DFT results

compound; case; method; remark; (-1/-2) charge transition level above the Si VBM [eV]; trap depth below the Si conduction band, -1/-2 transition [eV]; -1/-2 CTL referenced to the VBM of amorphous SiO2 [eV]; E_CBM(a-SiO2) − ε(-1/-2) [eV]
interstitial Si near the interface of SiO2 on Si(001) (model 3); 2.3 Å inward from interface 1 in amorphous SiO2, bonded to 2 O + 2 Si at q = +2 and to 3 Si at q = -2; HSE; "one site in one model; one charge is only metastable; its depth differs with its charge; this method missed its lab check"; 2.27; -1.14; 5.72; 1.76